Within r2SCAN+rVV10, a 3-atom Pt cluster on hydroxylated α-Al2O3(0001), with 15.3 bridging OH per nm² (lowest heaped or upright form) is found to have a minimum Pt–Pt distance within the cluster of 2.39 angstrom, a shortest distance to a surface H atom of 2.08 angstrom, a q_B(cluster) of -0.14 e, a m_s of the cluster (Hirshfeld, net) of 2.0 μ_B and an E_adh (vs. isolated cluster at its as-adsorbed geometry, positive if bound) of 2.83 eV.

a 6-atom Pt cluster on W(110) (lowest heaped or upright form) was studied in r2SCAN+rVV10, where its minimum Pt–Pt distance within the cluster equals 2.56 angstrom, its shortest distance to a surface W atom equals 2.51 angstrom, its q_B(cluster) equals -3.73 e, its m_s of the cluster (Hirshfeld, net) equals 0.0 μ_B and its E_adh (vs. isolated cluster at its as-adsorbed geometry, positive if bound) equals 25.91 eV.

Within r2SCAN+rVV10, a 2-atom Pt cluster on TiN(111), with a full layer of O in the places of the next N (lowest heaped or upright form) (remark: the heaped form may be barely stable, or a saddle; an idealized termination) is found to have a minimum Pt–Pt distance within the cluster of 2.35 angstrom, a shortest distance to a surface O atom of 1.99 angstrom, a q_B(cluster) of -0.09 e, a m_s of the cluster (Hirshfeld, net) of 1.1 μ_B and an E_adh (vs. isolated cluster at its as-adsorbed geometry, positive if bound) of 1.46 eV.

Pt_4 cluster on the bare WC(0001) surface with W as the outermost layer (lowest flat-lying form) was studied in r2SCAN+rVV10, where its minimum Pt–Pt distance within the cluster equals 2.78 angstrom, its shortest distance to a surface W atom equals 2.53 angstrom, its q_B(cluster) equals -2.88 e, its m_s of the cluster (Hirshfeld, net) equals 0.0 μ_B and its E_adh (vs. isolated cluster at its as-adsorbed geometry, positive if bound) equals 21.31 eV.

Within GGA-PBEsol, a 3-atom Pt cluster on bare cubic TaN(100), distorted (lowest flat-lying form) (remark: a soft, vacancy-free slab, unlike the real crystal) is found to have a minimum Pt–Pt distance within the cluster of 2.58 angstrom, a shortest distance to a surface N atom of 2.62 angstrom, a q_B(cluster) of -1.67 e, a m_s of the cluster (Hirshfeld, net) of 0.0 μ_B and an E_adh (vs. isolated cluster at its as-adsorbed geometry, positive if bound) of 10.39 eV.

Within r2SCAN+rVV10, platinum cluster containing 3 atoms, supported on silver(111) (lowest flat-lying form) is found to have a minimum Pt–Pt distance within the cluster of 2.54 angstrom, a shortest distance to a surface Ag atom of 2.63 angstrom, a q_B(cluster) of -0.99 e, a m_s of the cluster (Hirshfeld, net) of 0.0 μ_B and an E_adh (vs. isolated cluster at its as-adsorbed geometry, positive if bound) of 8.04 eV.

Within r2SCAN+rVV10, platinum cluster containing 2 atoms, supported on molybdenum(110) (lowest flat-lying form) is found to have a minimum Pt–Pt distance within the cluster of 2.82 angstrom, a shortest distance to a surface Mo atom of 2.50 angstrom, a q_B(cluster) of -1.53 e, a m_s of the cluster (Hirshfeld, net) of 0.0 μ_B and an E_adh (vs. isolated cluster at its as-adsorbed geometry, positive if bound) of 11.13 eV.

Pt4 cluster adsorbed on monolayer MoS2 (lowest heaped or upright form) was studied in r2SCAN+rVV10, where its minimum Pt–Pt distance within the cluster equals 2.55 angstrom, its shortest distance to a surface S atom equals 2.17 angstrom, its q_B(cluster) equals 0.01 e, its m_s of the cluster (Hirshfeld, net) equals 1.7 μ_B and its E_adh (vs. isolated cluster at its as-adsorbed geometry, positive if bound) equals 5.11 eV.

Pt2 cluster adsorbed on monolayer WS2 (lowest flat-lying form) was studied in r2SCAN+rVV10, where its minimum Pt–Pt distance within the cluster equals 2.63 angstrom, its shortest distance to a surface S atom equals 2.15 angstrom, its q_B(cluster) equals -0.06 e, its m_s of the cluster (Hirshfeld, net) equals 0.0 μ_B and its E_adh (vs. isolated cluster at its as-adsorbed geometry, positive if bound) equals 3.19 eV.

the m-HfO2(-111)-supported Pt_6 cluster (bare support) (lowest flat-lying form) was studied in r2SCAN+rVV10 (remark: the flat form isn't level), where its minimum Pt–Pt distance within the cluster equals 2.48 angstrom, its shortest distance to a surface O atom equals 2.04 angstrom, its q_B(cluster) equals -0.29 e, its m_s of the cluster (Hirshfeld, net) equals 1.7 μ_B and its E_adh (vs. isolated cluster at its as-adsorbed geometry, positive if bound) equals 7.58 eV.

Within r2SCAN+rVV10, a 5-atom Pt cluster on Al(111) (lowest heaped or upright form) is found to have a minimum Pt–Pt distance within the cluster of 2.67 angstrom, a shortest distance to a surface Al atom of 2.36 angstrom, a m_s of the cluster (Hirshfeld, net) of 0.0 μ_B and an E_adh (vs. isolated cluster at its as-adsorbed geometry, positive if bound) of 17.40 eV.

a 6-atom Pt cluster on Ru(0001) (lowest flat-lying form) was studied in r2SCAN+rVV10, where its minimum Pt–Pt distance within the cluster equals 2.66 angstrom, its shortest distance to a surface Ru atom equals 2.57 angstrom, its q_B(cluster) equals -1.62 e, its m_s of the cluster (Hirshfeld, net) equals 0.0 μ_B and its E_adh (vs. isolated cluster at its as-adsorbed geometry, positive if bound) equals 18.10 eV.

Within r2SCAN+rVV10, a supported Pt4 cluster on the bare (10-10) facet of ZnO in the wurtzite (B4) structure (lowest heaped or upright form) is found to have a minimum Pt–Pt distance within the cluster of 2.47 angstrom, a shortest distance to a surface O atom of 2.10 angstrom, a q_B(cluster) of -0.05 e, a m_s of the cluster (Hirshfeld, net) of 1.9 μ_B and an E_adh (vs. isolated cluster at its as-adsorbed geometry, positive if bound) of 6.55 eV.